Crystal, Symmetry, System, Functional, Remark, net spin moment [Bohr magnetons per atom], measured
ordered Mn₃Si₀.₅Sn₀.₅C, P4/mmm, -, LDA (VWN), -, 0.55, -
RhMnNaF₆, P4₂nm, -, r2SCAN, -, 0.00, -
FeCo, Pm3̄m, +3% uniaxial deformation along [111], PBEsol, -, 2.23, "unstrained FeCo (CsCl type (B2), Pm-3m): saturation moment per atom = 2.35 μB (atomically ordered)"
bcc Fe, Im3̄m, -, WC, -, 2.14, saturation moment per atom = 2.22 μB (from saturation magnetisation)
NbCrN₂, R3̄m, -, HSE06, -, 0.49, -
NiCo₂Mn, Pmm2, -, PBE, -, 1.39, -
MnCrNaO₄, Pnma, -, r2SCAN, -, 0.86, -
AlCuCo₂, P6̄m2, using the Co₂AgAl cell parameters, MS2, doubtful, 0.87, -
CrMn₂Sr₅O₁₀, I4/mmm, -, r2SCAN, -, 0.16, -
SrCaHfIrO6, I-4, +0.75% uniaxial strain along [100], PBEsol, -, 0.09, -
LaFeO3, Pm-3m, at 3 GPa, WC, -, 0.59, "LaFeO3 (orthorhombic perovskite, Pnma) at ambient pressure: saturation moment per atom = 0.0088 μB (single crystal, in a saturating field, weak ferromagnetic moment of canted antiferromagnet, bulk)"
Ir₅V₂Ti, Ibam, -, PBE, -, 0.00, -
MnCdSeTe, Cm, +1.5% uniaxial deformation along [100], LDA, -, 0.00, -
MnI₂, C2/m, -1.6% uniaxial deformation along [010], LDA, -, 0.00, -
Ni₈CoPt₃, Pmmm, -, PBEsol, -, 0.67, -
CuAu₂Co, C2/m, (100) in-plane biaxial strain of +2%, PBEsol, -, 0.42, -